Calculations on CaMgAg<sub>2</sub> [R-3m] with r2SCAN meta-GGA yield a bare conduction-electron plasma energy E<sub>p</sub> of 6.58 eV, a lowest unscreened intraband plasma energy over electric-field directions of 5.29 eV, a lowest plasmon excitation energy of 8.58 eV, a plasmonic figure of merit −ε′/ε″ at 633 nm of 1.5, a solar-weighted absorptance of an optically thick sample of 19 % and a T<sub>lum</sub> (film thickness 10 nm) of 44 %.
With r2SCAN+rVV10, we obtain for Pb<sub>3</sub>SeS<sub>2</sub> [C2/c] an electron effective mass perpendicular to the bc plane of 0.18 m₀, an electron effective mass along [010] of 0.18 m₀ and an electron effective mass along [001] of 0.19 m₀.
With r2SCAN meta-GGA, we obtain for LaNi2Ge [R-3m] an average net Bader charge per La atom of 1.44 e, an average net Bader charge per Ni atom of -0.51 e and an average net Bader charge per Ge atom of -0.42 e.
With HSE06 hybrid DFT, we obtain for La<sub>2</sub>TiPd<sub>3</sub>Ge<sub>4</sub> [P-4m2] a computed electronic band gap of 0.00 eV.
Calculations on Zn2In2Bi [P4/mbm] with r2SCAN meta-GGA yield a spectral extent of optical hyperbolicity of 0.00 eV and an avg. Im ε<sub>inter</sub> for λ from 800 to 2500 nm of 92.
Calculations on Sr<sub>8</sub>Cu<sub>8</sub>O<sub>17</sub> [C2/m] with r2SCAN meta-GGA yield a Cu 3d electron count per atom (filled states) of 9.2, an E<sub>F</sub>-referenced center of mass of the occupied Cu 3d partial DOS of -2.90 eV, an O 2p electron count per atom (filled states) of 5.2 and an E<sub>F</sub>-referenced center of mass of the occupied O 2p partial DOS of -2.86 eV.
Calculations on Ru<sub>2</sub>WSi [P4/mmm] with r2SCAN meta-GGA yield a stiffness coefficient c<sub>11</sub> of 574 GPa, a stiffness coefficient c<sub>12</sub> of 138 GPa, a stiffness coefficient c<sub>13</sub> of 231 GPa, a stiffness coefficient c<sub>33</sub> of 464 GPa, a stiffness coefficient c<sub>44</sub> of 169 GPa and a stiffness coefficient c<sub>66</sub> of 136 GPa.
Calculations on Sc<sub>3</sub>RhS<sub>6</sub> [R-3] with r2SCAN meta-GGA yield a stiffness coefficient c<sub>11</sub> of 135 GPa, a stiffness coefficient c<sub>12</sub> of 40.5 GPa, a stiffness coefficient c<sub>13</sub> of 52.4 GPa, a stiffness coefficient c<sub>33</sub> of 124 GPa, a stiffness coefficient c<sub>44</sub> of 56.3 GPa and a stiffness coefficient c<sub>14</sub> of -2.5 GPa.
With r2SCAN meta-GGA, we obtain for Ba<sub>2</sub>AlH<sub>7</sub> [C2/c] a bulk-to-shear modulus ratio of 1.74, a longitudinal wave velocity of 4.08 km s⁻¹, a transverse elastic wave velocity v<sub>t</sub> of 2.33 km s⁻¹, a Debye sound velocity v<sub>D</sub> of 2.59 km s⁻¹, a Θ<sub>D</sub> of 319 K and an amorphous limit of the lattice thermal conductivity of 0.83 W/mK.
Calculations on aluminum trihydride (AlH<sub>3</sub>) [Pnnm] with r2SCAN+SOC yield a valence-band spin splitting of 0.00 meV, a spin-splitting parameter α of the valence band of 0.00 eV Å, a conduction-band spin splitting of 0.00 meV and a conduction-band spin-splitting coefficient α of 0.00 eV Å.
Calculations on Mg<sub>14</sub>GaAl [P-6m2] with r2SCAN meta-GGA yield a stiffness coefficient c<sub>11</sub> of 75.1 GPa, a stiffness coefficient c<sub>12</sub> of 30.0 GPa, a stiffness coefficient c<sub>13</sub> of 24.1 GPa, a stiffness coefficient c<sub>33</sub> of 79.9 GPa and a stiffness coefficient c<sub>44</sub> of 18.2 GPa.
With r2SCAN meta-GGA, we obtain for Mg8Ni4B [Fd-3m] a stiffness coefficient c<sub>11</sub> of 135 GPa, a stiffness coefficient c<sub>12</sub> of 43.1 GPa and a stiffness coefficient c<sub>44</sub> of 35.8 GPa.
Calculations on CrRhPt<sub>2</sub> [I-4m2] with r2SCAN meta-GGA yield an average Bader volume of Cr of 9.5 Å³, an average Bader volume of Rh of 14.5 Å³ and an average Bader volume of Pt of 16.8 Å³.
With r2SCAN meta-GGA, we obtain for Nb<sub>4</sub>V<sub>2</sub>Ga<sub>3</sub>N<sub>3</sub> [C2/c] a V–N nearest-neighbor distance of 2.04 angstrom, a Nb–N nearest-neighbor distance of 2.14 angstrom and a V–Ga nearest-neighbor distance of 2.72 angstrom.
Calculations on Ac(OH)<sub>3</sub> [P6<sub>3</sub>/m] with r2SCAN meta-GGA yield a bulk-to-shear modulus ratio of 2.88, a longitudinal wave velocity of 3.66 km s⁻¹, a transverse elastic wave velocity v<sub>t</sub> of 1.78 km s⁻¹, a Debye sound velocity v<sub>D</sub> of 2.00 km s⁻¹, a Θ<sub>D</sub> of 266 K and an amorphous limit of the lattice thermal conductivity of 0.80 W/mK.
Calculations on tetragonal CePd2Ge2 [#139] with r2SCAN meta-GGA yield a Ge 4s electron count per atom (filled states) of 1.3, an E<sub>F</sub>-referenced center of mass of the occupied Ge 4s partial DOS of -9.05 eV, a Ge 4p electron count per atom (filled states) of 2.8 and an E<sub>F</sub>-referenced center of mass of the occupied Ge 4p partial DOS of -3.18 eV.
With r2SCAN meta-GGA, we obtain for Sc<sub>2</sub>RuPt<sub>3</sub>Si<sub>4</sub> [P-4m2] a bare conduction-electron plasma energy E<sub>p</sub> of 3.87 eV, a lowest unscreened intraband plasma energy over electric-field directions of 2.54 eV, a lowest plasmon excitation energy of 19.81 eV, a solar-weighted absorptance of an optically thick sample of 46 %, a T<sub>lum</sub> (film thickness 10 nm) of 24 % and a spectral extent of optical hyperbolicity of 0.00 eV.
Calculations on Ca<sub>4</sub>BiPO [I4mm] with GW (G0W0@r2SCAN) yield a computed E<sub>g</sub>^dir of 2.47 eV, a Z factor at the valence band edge of 0.78, a quasiparticle residue at the bottom of the conduction band of 0.78, a computed band-gap energy (incl. SOC) of 1.90 eV and a computed direct gap E<sub>g</sub>,dir with spin-orbit coupling included of 2.03 eV.
With r2SCAN meta-GGA, we obtain for Y<sub>2</sub>MnNi<sub>3</sub>Ga<sub>4</sub> [P-4m2] a resistivity × MFP, worst axis of 55.4 ×10⁻¹⁶ Ω m².
With r2SCAN meta-GGA, we obtain for trigonal RbK3Cr2O8 [P-3m1, trigonal] a hole effective mass m<sub>h</sub>* in the (001) plane of 7.2 m₀ and a hole eff. mass (c direction) of 26 m₀.
Calculations on yttrium orthoborate (YBO<sub>3</sub>) [P-1] with r2SCAN meta-GGA yield an electron mass 21° off the [011] direction of 2.2 m₀, an electron mass 8° off the [11−1] direction of 3.0 m₀ and an electron mass 6° off the [101] direction of 4.7 m₀.
Calculations on tetragonal Y2ZrInO [#123] with r2SCAN meta-GGA yield a bare conduction-electron plasma energy E<sub>p</sub> of 3.21 eV, a lowest plasmon excitation energy of 9.04 eV, a plasmonic figure of merit −ε′/ε″ at 633 nm of 0.07, a solar-weighted absorptance of an optically thick sample of 45 %, a T<sub>lum</sub> (film thickness 10 nm) of 24 % and a spectral extent of optical hyperbolicity of 0.00 eV.
Calculations on V<sub>4</sub>O<sub>9</sub> [Cmmm] with HSE06 hybrid DFT yield a highest V on-site moment magnitude within atom-centered spheres of 0.79 Bohr magnetons and a highest O on-site moment magnitude within atom-centered spheres of 0.11 Bohr magnetons.
Calculations on V<sub>4</sub>O<sub>5</sub>F<sub>7</sub> [P1] with r2SCAN+U yield a DOS effective mass m<sub>d</sub>* of the conduction band of 4.0 m₀, a CB effective density of states at 300 K of 2e+20 cm^-3, an energy separation to the next conduction band of the same spin of 0.26 eV, an effective mass (holes) of 13 m₀, a hole DOS mass m<sub>dh</sub> of 16 m₀ and an effective density of states in the valence band at 300 K of 1.6e+21 cm^-3.
With r2SCAN meta-GGA, we obtain for Sc<sub>3</sub>AgC [I4/mcm] a DOS at the Fermi level of 0.96 per eV per atom.
With r2SCAN meta-GGA, we obtain for MgZn2-type CsNa<sub>2</sub> a shear elastic modulus of 2.3 GPa, an elastic modulus of 5.8 GPa, a transverse contraction ratio of 0.28, a density of 1.69 g/cm³, a bulk modulus under hydrostatic loading of 4.4 GPa and an elastic anisotropy index Aᵁ of 0.00.
With r2SCAN meta-GGA, we obtain for CaMg<sub>2</sub>In<sub>4</sub> [I4/mmm] a bare conduction-electron plasma energy E<sub>p</sub> of 6.26 eV, a lowest unscreened intraband plasma energy over electric-field directions of 6.19 eV, a lowest plasmon excitation energy of 11.36 eV, a plasmonic figure of merit −ε′/ε″ at 633 nm of 0.55, a solar-weighted absorptance of an optically thick sample of 25 % and a T<sub>lum</sub> (film thickness 10 nm) of 17 %.
With r2SCAN meta-GGA, we obtain for Ag<sub>5</sub>BiF<sub>8</sub> [I-4m2] a shear elastic modulus of 9.1 GPa, an elastic modulus of 26.3 GPa, a transverse contraction ratio of 0.45, a density of 7.21 g/cm³, a bulk modulus under hydrostatic loading of 79.5 GPa and an elastic anisotropy index Aᵁ of 1.9.
Calculations on MgCdSn2As4 [I-4] with r2SCAN+rVV10 yield a stiffness coefficient c<sub>11</sub> of 78.1 GPa, a stiffness coefficient c<sub>12</sub> of 45.6 GPa, a stiffness coefficient c<sub>13</sub> of 46.2 GPa, a stiffness coefficient c<sub>33</sub> of 75.4 GPa, a stiffness coefficient c<sub>44</sub> of 34.7 GPa and a stiffness coefficient c<sub>66</sub> of 32.9 GPa.
Calculations on HfZrMoNi [F-43m] with r2SCAN meta-GGA yield a 5d-projected local density of states at the Fermi level per eV per hafnium atom of 0.34, a 4d-projected local density of states at the Fermi level per eV per zirconium atom of 0.35, a 4d-projected local density of states at the Fermi level per eV per molybdenum atom of 0.39 and a 3d-projected local density of states at the Fermi level per eV per nickel atom of 0.60.
Calculations on maricite sodium iron(II) phosphate with r2SCAN+U yield an electron effective mass m* of 11.00 m₀.
Calculations on C<sub>14</sub>H<sub>22</sub>Cu<sub>3</sub>O<sub>16</sub>S<sub>2</sub> [P-1] with r2SCAN+rVV10 yield a V<sub>zz</sub> at the S nucleus of -1.72 ×10²¹ V/m², an EFG asymmetry parameter η at the S site of 0.80, an abs(C<sub>Q</sub>) for S of 2.89 MHz and a highest S NQR frequency of 1.59 MHz.